Crystal; Symmetry; System; Functional; Remark; Density of states within about 0.2 eV of the Fermi level [states/eV per atom]
monoclinic HfZr2Se3Te3; Cm, monoclinic; atomically thin sheet, 1-layer-thick film; r2SCAN+SOC; -; 0.183
rhombohedral Au3Sb2(11-20) slab; R-3m, rhombohedral; 7.9 Å slab; vdW-DF3-opt1; -; 0.547
LaRhGe; -; slab model of the (11-20) surface, slab thickness of about 8 Å, indexed in the ordered cell, Ge atoms nearest the surface replaced with Pb; LDA; -; 0.712
RhPt2Bi4; -; slab model of the (001) surface, slab thickness of about 12 Å, indexed in the ordered cell, Bi atoms nearest the surface replaced with Sn; r²SCAN; -; 0.518
hexagonal TiPdGe(11-20) slab; P6_3mc, hexagonal; 6.3 Å slab; TM; -; 0.940
hexagonal tantalum(IV) selenide; P-6m2, hexagonal; atomically thin sheet, 2 ML; HSE06+D3(BJ); -; 0.654
hexagonal Ni2Sn(10-10) slab; P6_3/mmc, hexagonal; 11.0 Å slab; SOGGA; -; 0.733
tetragonal YAuCuSi2(100) slab; I-4m2, tetragonal; 12.1 Å slab; r²SCAN; doubtful; 0.311